Computed values

Formula & System & Functional & Remark & Mean number of bonds to the surface [per molecule] & Mean bond length from the molecule's O to the surface's Pd [Å] \\
\hline
clean palladium (111) surface & ordered monolayer of the phosphonic acid C6H7O3P (R-PO(OH)2 → RPO3H* + ½ H2, R = phenyl), 5.09 molecules per nm², 2 per cell & rev-vdW-DF2 & r2SCAN+rVV10's magnetism here may be an artefact; without spin, though the layer may be magnetic & 2.5 & 2.21 \\